Calculated properties

DFT-PBEsol gives a neutral B interstitial in CsMnSb (P4/nmm) (24-atom cell) a largest displacement magnitude among host-lattice atoms of 0.460 Å.
DFT-PBE predicts that neutral B at an interstitial site in L10 FePt (P4/mmm) (under +1.6% of biaxial strain in the (001) plane, 32-atom cell) has a largest displacement magnitude among host-lattice atoms of 0.140 Å.
DFT-r2SCAN predicts that a neutral O interstitial in Al5P2As3 (R3m) (40-atom cell) has a largest displacement magnitude among host-lattice atoms of 0.386 Å.
DFT-PBE predicts that neutral O at an interstitial site in ordered Sn0.25Si0.25Ge0.5 (P-4m2) (32-atom cell) has a largest displacement magnitude among host-lattice atoms of 0.580 Å.
DFT-PBE gives a neutral O vacancy (next to 1 W) in WO3 (P4/nmm) (32-atom cell) a largest displacement magnitude among host-lattice atoms of 0.402 Å.
DFT-PBE gives neutral H at an interstitial site in YSi2TaO8 (I-4m2) (36-atom cell) a largest displacement magnitude among host-lattice atoms of 0.517 Å.
DFT-PBEsol predicts that neutral B at an interstitial site in CuAl6 (C2/m) (35-atom cell) has a largest displacement magnitude among host-lattice atoms of 0.212 Å.
DFT-r2SCAN gives neutral interstitial O in LaAlO3 (I4/mcm) (40-atom cell) a largest displacement magnitude among host-lattice atoms of 0.702 Å.
PBE+D3(BJ) predicts that neutral interstitial Pt in PtSSe (P-3m1) (24-atom cell) has a largest displacement magnitude among host-lattice atoms of 0.510 Å.
DFT-PBE predicts that a neutral O vacancy defect in cristobalite-like BAsO4 (30-atom cell) has a largest displacement magnitude among host-lattice atoms of 0.463 Å.
DFT-PBEsol predicts that neutral interstitial Sb in Ga3AlAs3Sb (Pm) (32-atom cell) has a largest displacement magnitude among host-lattice atoms of 1.555 Å.
DFT-PBE gives neutral Zn on the vanadium site in ZnV2O6 (C2) (36-atom cell) a largest displacement magnitude among host-lattice atoms of 0.604 Å.
DFT-r2SCAN gives neutral C at an interstitial site in Ta5NbN6 (Pm) (24-atom cell) a largest displacement magnitude among host-lattice atoms of 2.236 Å.
DFT-PBE predicts that a neutral O vacancy (3-fold site) in MgV2O6 (C2/m) (27-atom cell) has a largest displacement magnitude among host-lattice atoms of 0.278 Å.
DFT-PBEsol predicts that neutral O at an interstitial site in ordered Sc0.5Ga0.5N (P3m1) (36-atom cell) has a largest displacement magnitude among host-lattice atoms of 0.618 Å.
DFT-PBE gives neutral Li at an interstitial site in Mg2ZnO3 (Immm) (30-atom cell) a largest displacement magnitude among host-lattice atoms of 0.449 Å.
DFT-PBEsol gives a neutral O vacancy defect (site 6 of 6) in Mg2SiGeO6 (Cm) (30-atom cell) a largest displacement magnitude among host-lattice atoms of 0.166 Å.
DFT-PBE predicts that neutral interstitial Ti in TiSiC2 (R3m) (28-atom cell) has a largest displacement magnitude among host-lattice atoms of 0.873 Å.
DFT-PBEsol gives neutral B at an interstitial site in WN (P3m1) (under +1% of biaxial strain in the (0001) plane, 36-atom cell) a largest displacement magnitude among host-lattice atoms of 0.759 Å.
DFT-PBE predicts that a neutral Sc interstitial in MgScAlO4 (R3m) (under +0.5% of biaxial strain in the (0001) plane (on the ordered crystal's own axes), 28-atom cell) has a largest displacement magnitude among host-lattice atoms of 0.375 Å.
DFT-PBE gives neutral Cu at an interstitial site in GeSi2 (Imm2) (30-atom cell) a largest displacement magnitude among host-lattice atoms of 0.057 Å.
DFT-PBEsol predicts that a neutral Zn vacancy (site 2 of 3) in Mg3Zn3Se5O (R3) (24-atom cell) has a largest displacement magnitude among host-lattice atoms of 0.444 Å.
PBE+D3(BJ) predicts that neutral interstitial Se in ordered PtS0.4Se1.6 (P-3m1) (45-atom cell) has a largest displacement magnitude among host-lattice atoms of 0.692 Å.
DFT-PBEsol predicts that neutral interstitial Mn in MnZrO3 (R-3) (40-atom cell) has a largest displacement magnitude among host-lattice atoms of 0.508 Å.
DFT (LDA) predicts that neutral Li at an interstitial site in β-Si3N4 (P6_3/m) (28-atom cell) has a largest displacement magnitude among host-lattice atoms of 0.067 Å.
DFT-r2SCAN gives a neutral O interstitial in Al2NP (R-3m) (28-atom cell) a largest displacement magnitude among host-lattice atoms of 0.737 Å.
DFT-PBEsol gives a neutral O vacancy defect (site 3 of 6) in ordered Hf0.25Zr0.75O2 (Amm2) (24-atom cell) a largest displacement magnitude among host-lattice atoms of 0.115 Å.
DFT-PBE gives neutral Li at an interstitial site in ordered GaP0.5Sb0.5 (P-4m2) (32-atom cell) a largest displacement magnitude among host-lattice atoms of 0.101 Å.
DFT-r2SCAN gives a neutral O vacancy defect (site 1 of 6) in ordered Hf0.75Zr0.25O2 (Amm2) (24-atom cell) a largest displacement magnitude among host-lattice atoms of 0.130 Å.
DFT-PBEsol gives a neutral H interstitial in B2 IrAl (Pm-3m) (32-atom cell) a largest displacement magnitude among host-lattice atoms of 0.186 Å.
DFT-r2SCAN gives a neutral O vacancy defect (site 4 of 4) in Mg4GeSiO8 (P3m1) (28-atom cell) a largest displacement magnitude among host-lattice atoms of 0.267 Å.
DFT-PBE predicts that a neutral O vacancy defect (site 3 of 4) in TaNbO5 (C2/m) (28-atom cell) has a largest displacement magnitude among host-lattice atoms of 1.225 Å.